DFT results

| compound | space group | functional | result |
|---|---|---|---|
| CuNiRhO4 | Imma, no. 74 | r²SCAN+U | avg. Bader vol. (Cu) 11.4 Å^3; avg. Bader vol. (Ni) 8.3 Å^3; avg. Bader vol. (Rh) 10.7 Å^3; avg. Bader vol. (O) 10.9 Å^3 |
| Li2SrNpBr8 | P-1, no. 2 | r²SCAN+U | magnetic moment per atom 0.2 μB/atom |
| LaAg4 | I4/mmm, no. 139 | r²SCAN | bulk modulus 77 GPa |
| ScAsSe | Pnma, no. 62 | r²SCAN | slope of Eg versus pressure -16.2 meV/GPa; computed derivative of the band gap with respect to ln V 1.33 eV; computed rate of change of the minimum vertical gap with the natural logarithm of volume 0.23 eV; incompressibility K 82.1 GPa |
| Y5Ga2Ge | I4/mcm, no. 140 | r²SCAN | 400–700 nm absorption cross section per volume of a sphere in water in the small-particle limit 22 μm²/μm³; 700–1350 nm absorption cross section per volume of a sphere in water in the small-particle limit 5.4 μm²/μm³ |
| Mg2PtGe2 | C2/m | r²SCAN | real part of the dielectric function at 633 nm 4.9; absorptive part ε2 of the complex permittivity for 633 nm light 18 |
| Mn3FeCl8 | C2/m, no. 12 | r²SCAN+U+rVV10 shifted to the HSE06 gap | RI at 589 nm (vibration direction 19° from a) 1.83; n at 589 nm along the indicatrix axis 52° from the crystallographic c axis 1.89; refractive index along the b axis at 589 nm 1.89 |
| huntite-type gadolinium gallium borate | - | r²SCAN | number of 4p electrons per gallium atom in filled states 0.8; mean energy of the filled gallium 4p states measured from the valence band edge -4.49 eV; number of 2p electrons per boron atom in filled states 1.0; mean energy of the filled boron 2p states measured from the valence band edge -4.56 eV; number of 2p electrons per oxygen atom in filled states 4.9; mean energy of the filled oxygen 2p states measured from the valence band edge -2.90 eV |
| HfRhPdCu | F-43m, no. 216 | r²SCAN | average volume per atom 15 Å3/atom |
| Nd2Zr2O5S2 | I4/mmm, no. 139 | r²SCAN | electron effective mass mn* (density of states) 1.3 m_e; conduction-band effective DOS at 300 K 3.6e+19 per cm³; splitting between the lowest and second-lowest conduction bands 0.00 eV; effective hole mass 0.71 m_e; density-of-states mass md* for holes 2.5 m_e; hole effective density of states (Nv) at 300 K 9.6e+19 per cm³ |
| SrCaZnSbAs | Cmc21 | r²SCAN+rVV10 | C44 27.2 GPa; C55 32.3 GPa; C66 41.6 GPa |
| Sr5SeS4 | C2/m | r²SCAN+rVV10 | slope of Eg versus pressure -41.1 meV/GPa; computed derivative of the band gap with respect to ln V 2.16 eV; computed rate of change of the minimum vertical gap with the natural logarithm of volume 1.71 eV; incompressibility K 52.6 GPa |
| Ni5Ga3Si2 | Cmcm, no. 63 | r²SCAN | average volume per atom 12 Å3/atom |
| FeRh2Cu2 | R-3m, no. 166 | r²SCAN | reflectance (λ = 450 nm) 63 %; reflectance (λ = 550 nm) 62 %; reflectance (λ = 633 nm) 60 %; reflectance (λ = 650 nm) 60 % |
| Hf2ZrCu4Ge4 | Immm, no. 71 | r²SCAN | computed energy gap 0.0 eV |
| In2Bi | P6_3/mmc, no. 194 | r²SCAN+rVV10 | electronic DOS at the Fermi energy 0.42 per eV per atom |